{"compound": "intermetallic Sc2HfIr3(110) surface", "space_group": "#123", "system": "d_slab = 8.8 Å", "method": "r²SCAN", "average distance from each atom to its closest neighbor [Å]": 2.717, "slab thickness d between the centres of the outermost atoms [Å]": 6.952, "minimum interatomic distance [Å]": 2.628}
{"compound": "intermetallic ScPt2In(110) surface", "space_group": "#123", "system": "d_slab = 12.1 Å", "method": "r²SCAN", "average distance from each atom to its closest neighbor [Å]": 2.772, "slab thickness d between the centres of the outermost atoms [Å]": 10.24, "minimum interatomic distance [Å]": 2.695}
{"compound": "intermetallic TiMo3(100) surface", "space_group": "#65", "system": "d_slab = 9.4 Å", "method": "r²SCAN", "average distance from each atom to its closest neighbor [Å]": 2.585, "slab thickness d between the centres of the outermost atoms [Å]": 8.082, "minimum interatomic distance [Å]": 2.451}
{"compound": "CsCl-type ScZn(110) surface", "system": "d_slab = 11.7 Å", "method": "r²SCAN", "average distance from each atom to its closest neighbor [Å]": 2.852, "slab thickness d between the centres of the outermost atoms [Å]": 9.414, "minimum interatomic distance [Å]": 2.833}
{"compound": "tin disulfide", "space_group": "#166", "system": "two-dimensional crystal, 3L", "method": "HSE06+D3", "average distance from each atom to its closest neighbor [Å]": 2.558, "thickness excluding van der Waals radii [Å]": 15.19, "average interlayer spacing [Å]": 6.140}
{"compound": "CuNi3Sn2Sb", "space_group": "Cm", "system": "(010) surface, 9.9 Å film", "method": "GGA-PBEsol", "average distance from each atom to its closest neighbor [Å]": 2.493, "slab thickness d between the centres of the outermost atoms [Å]": 8.345, "minimum interatomic distance [Å]": 2.425}
{"compound": "WCo5", "space_group": "P-62m", "system": "(10-10) surface, 15.1 Å film", "method": "GGA-PBEsol", "average distance from each atom to its closest neighbor [Å]": 2.431, "slab thickness d between the centres of the outermost atoms [Å]": 13.76, "minimum interatomic distance [Å]": 2.370}
{"compound": "intermetallic Co4NiCu(11-20) surface", "space_group": "#156", "system": "d_slab = 3.7 Å", "method": "GGA-PBEsol", "average distance from each atom to its closest neighbor [Å]": 2.317, "slab thickness d between the centres of the outermost atoms [Å]": 2.423, "minimum interatomic distance [Å]": 2.182}
{"compound": "lanthanum gold sulfide (La3AuS6)", "space_group": "#2", "system": "(110) surface, d_slab = 7.1 Å", "method": "HSE", "average distance from each atom to its closest neighbor [Å]": 2.565, "slab thickness d between the centres of the outermost atoms [Å]": 6.172, "minimum interatomic distance [Å]": 2.373}
{"compound": "indium selenide (In2Se5)", "space_group": "#87", "system": "(100) surface, d_slab = 10.9 Å", "method": "r²SCAN", "average distance from each atom to its closest neighbor [Å]": 2.548, "slab thickness d between the centres of the outermost atoms [Å]": 10.49, "minimum interatomic distance [Å]": 2.386}
{"compound": "SnMoS3Se", "space_group": "#12", "system": "two-dimensional crystal, 1 ML", "method": "r²SCAN+rVV10", "average distance from each atom to its closest neighbor [Å]": 2.470, "thickness excluding van der Waals radii [Å]": 3.421, "lattice parameter a [Å]": 3.386, "b [Å]": 6.461}
{"compound": "MgYAu2Zn2", "space_group": "P-3m1", "system": "(11-20) surface, 6.7 Å film", "method": "r²SCAN", "average distance from each atom to its closest neighbor [Å]": 2.693, "slab thickness d between the centres of the outermost atoms [Å]": 4.943, "minimum interatomic distance [Å]": 2.553}
{"compound": "yttrium telluride (Y5Te)", "space_group": "#123", "system": "(110) surface, d_slab = 5.4 Å", "method": "r²SCAN", "average distance from each atom to its closest neighbor [Å]": 3.293, "slab thickness d between the centres of the outermost atoms [Å]": 4.087, "minimum interatomic distance [Å]": 3.257}
{"compound": "rubidium oxide(11-20) surface", "space_group": "#166", "system": "d_slab = 8.3 Å", "method": "GGA-PBEsol", "average distance from each atom to its closest neighbor [Å]": 2.549, "slab thickness d between the centres of the outermost atoms [Å]": 6.544, "minimum interatomic distance [Å]": 2.489}
{"compound": "intermetallic PdAuAgCu(110) surface", "space_group": "#99", "system": "d_slab = 6.1 Å", "method": "r²SCAN", "average distance from each atom to its closest neighbor [Å]": 2.628, "slab thickness d between the centres of the outermost atoms [Å]": 4.203, "minimum interatomic distance [Å]": 2.523}
{"compound": "intermetallic DyAl3", "system": "(111) thin film, approximately 7 Å thick, with Li on the outermost Dy sites", "method": "GGA-PBEsol", "average distance from each atom to its closest neighbor [Å]": 2.856, "thickness excluding van der Waals radii [Å]": 4.769, "nearest-neighbour separation between a substitutional atom and the host film [Å]": 2.937}
{"compound": "D022 niobium trialuminide(100) surface", "space_group": "#139", "system": "d_slab = 5.7 Å", "method": "r²SCAN", "average distance from each atom to its closest neighbor [Å]": 2.698, "slab thickness d between the centres of the outermost atoms [Å]": 3.851, "minimum interatomic distance [Å]": 2.674}
{"compound": "barium yttrium platinum phosphide (BaYPt2P2)", "space_group": "#164", "system": "(11-20) surface, d_slab = 4.1 Å", "method": "r²SCAN", "average distance from each atom to its closest neighbor [Å]": 2.554, "slab thickness d between the centres of the outermost atoms [Å]": 3.177, "minimum interatomic distance [Å]": 2.320}
{"compound": "Sc6GeS5(010) surface", "space_group": "#12", "system": "d_slab = 11.0 Å", "method": "r²SCAN", "average distance from each atom to its closest neighbor [Å]": 2.569, "slab thickness d between the centres of the outermost atoms [Å]": 9.424, "minimum interatomic distance [Å]": 2.480}
{"compound": "V", "space_group": "Fd-3m", "system": "(111) surface, 9.9 Å film", "method": "r²SCAN", "average distance from each atom to its closest neighbor [Å]": 2.505, "slab thickness d between the centres of the outermost atoms [Å]": 7.812, "minimum interatomic distance [Å]": 2.380}
{"compound": "BaPd4B", "space_group": "Pnma", "system": "(001) surface, 11.9 Å film", "method": "r²SCAN", "average distance from each atom to its closest neighbor [Å]": 2.300, "slab thickness d between the centres of the outermost atoms [Å]": 11.32, "minimum interatomic distance [Å]": 2.065}
{"compound": "indium gallium aluminum telluride (In2GaAlTe4)", "space_group": "#121", "system": "(100) surface, d_slab = 12.4 Å", "method": "HSE", "average distance from each atom to its closest neighbor [Å]": 2.823, "slab thickness d between the centres of the outermost atoms [Å]": 11.32, "minimum interatomic distance [Å]": 2.612}
{"compound": "Ta3NbV", "space_group": "C2/m", "system": "(100) surface, 13.2 Å film", "method": "r²SCAN", "average distance from each atom to its closest neighbor [Å]": 2.695, "slab thickness d between the centres of the outermost atoms [Å]": 11.90, "minimum interatomic distance [Å]": 2.594}
{"compound": "Pb2Sn2S3Se(10-10) surface", "space_group": "#166", "system": "d_slab = 4.8 Å", "method": "r²SCAN", "average distance from each atom to its closest neighbor [Å]": 2.649, "slab thickness d between the centres of the outermost atoms [Å]": 4.316, "minimum interatomic distance [Å]": 2.555}
{"compound": "V4AgGaC2", "space_group": "P-6m2", "system": "(11-20) surface, 7.2 Å film", "method": "r²SCAN", "average distance from each atom to its closest neighbor [Å]": 2.135, "slab thickness d between the centres of the outermost atoms [Å]": 6.013, "minimum interatomic distance [Å]": 1.868}
{"compound": "lithium calcium silver arsenide (Li2CaAg2As2)", "space_group": "#166", "system": "(10-11) surface, d_slab = 11.2 Å", "method": "r²SCAN", "average distance from each atom to its closest neighbor [Å]": 2.618, "slab thickness d between the centres of the outermost atoms [Å]": 10.37, "minimum interatomic distance [Å]": 2.484}
{"compound": "intermetallic Ca2HfIr3(10-10) surface", "space_group": "#194", "system": "d_slab = 4.9 Å", "method": "r²SCAN", "average distance from each atom to its closest neighbor [Å]": 2.713, "slab thickness d between the centres of the outermost atoms [Å]": 3.791, "minimum interatomic distance [Å]": 2.446}
{"compound": "Hf2TiN2", "space_group": "C2/m", "system": "(001) surface, 5.6 Å film", "method": "r²SCAN", "average distance from each atom to its closest neighbor [Å]": 2.021, "slab thickness d between the centres of the outermost atoms [Å]": 4.271, "minimum interatomic distance [Å]": 1.909}
{"compound": "barium magnesium germanide (BaMg2Ge2)", "system": "(100) thin film, approximately 9 Å thick, with Al on the outermost Mg sites", "method": "GGA-PBEsol", "average distance from each atom to its closest neighbor [Å]": 2.756, "thickness excluding van der Waals radii [Å]": 6.904, "nearest-neighbour separation between a substitutional atom and the host film [Å]": 2.571}
{"compound": "Sc3CoAg2", "space_group": "Cmmm", "system": "(010) surface, 20.5 Å film", "method": "r²SCAN", "average distance from each atom to its closest neighbor [Å]": 2.734, "slab thickness d between the centres of the outermost atoms [Å]": 18.68, "minimum interatomic distance [Å]": 2.505}
{"compound": "hafnium iron germanide (HfFeGe)", "space_group": "#139", "system": "(100) surface, d_slab = 3.7 Å", "method": "GGA-PBEsol", "average distance from each atom to its closest neighbor [Å]": 2.486, "slab thickness d between the centres of the outermost atoms [Å]": 2.466, "minimum interatomic distance [Å]": 2.404}
{"compound": "HfPt4S4Se6", "space_group": "#8", "system": "two-dimensional crystal, 1 ML", "method": "r²SCAN+D3(BJ)", "average distance from each atom to its closest neighbor [Å]": 2.453, "thickness excluding van der Waals radii [Å]": 3.266, "lattice parameter a [Å]": 3.640, "b [Å]": 30.82}